First-principles data

crystal & space group & theory & lattice parameter along the a axis [Å] & unit-cell edge length b [Å] & lattice parameter c [Å] & ρ [g/cm³] & average nearest-neighbor distance ⟨d$_{NN}$⟩ [Å] & minimum distance from Nb to its nearest neighbors [Å] \\
\hline
NbNiSi3 & Cmmm & r2SCAN & 3.826 & 20.20 & 3.683 & 5.503 & 2.276 & 2.714 \\